Calculations on InP:S (F-43m, [S] = 1.2×10²¹ cm⁻³, 6.25% of the P sublattice) (periodic array of neutral dopants, at the undoped r2SCAN+rVV10 lattice, no spin-orbit coupling) with LAK on r2SCAN geometries (remark: the same calculation in HSE06 missed its lab check) yield a computed change in the band gap (undoped host with as many electrons in jellium) of -0.007 eV.
Calculations on a pair made of a vacancy on the oxygen sublattice and a nitrogen-for-oxygen substitution in monoclinic hafnium dioxide (P2_1/c) (charge 0, spin 1/2, on the O site with 4 Hf at a mean 2.20 Å and the O site with 3 Hf at a mean 2.08 Å, about C1 symmetry, nucleus: O with 4 Hf at 2.15 to 2.28 Å, 6.05 Å from the atom with the most spin) with HSE06 yield a principal ¹⁷O hyperfine value (smallest in size) of -8.45 MHz, a principal ¹⁷O hyperfine value (middle in size) of -8.45 MHz, a principal ¹⁷O hyperfine value (largest in size) of -11.5 MHz and a core-polarization part of the isotropic ¹⁷O hyperfine coupling of 0.60 MHz.
With optB88-vdW//r2SCAN+rVV10, we obtain for tris(acetylacetonato)iridium adsorbed on a full inhibitor layer of (dimethylamino)trimethylsilane (bound by SiMe3(NMe2) + H* → SiC3H9* + C2H7N; 2.8 per nm²) on amorphous SiO2 with 4.1 OH per nm² (1.45 nm² cell) (remark: not checked against measurements; crowded by its periodic images; one patch of a glass that a learned potential made; the slab has a lower form) a molecular adsorption energy (negative if bound) of -1.24 eV.
Calculations on decohesion at a (01-12) layer of interstitial hydrogen atoms in aluminium oxide (Al2O3) (R-3c) (corundum-type structure, 8.2 H per nm² or 2 per primitive cell of the plane, neutral cell, cut between atomic planes 1.35 Å apart, with O outermost on both sides) with PBEsol on rescaled r2SCAN geometries (remark: not checked against measurements; may depend on the slab's thickness) yield a change in the relaxed work of separation per H atom (its segregation energy from the crystal to the new surface, negative if it embrittles) of -1.51 eV, a relative change in the relaxed work of separation (from the pure crystal's) of -53.5 % and a relaxed work of separation (both faces together) of 1.71 J/m².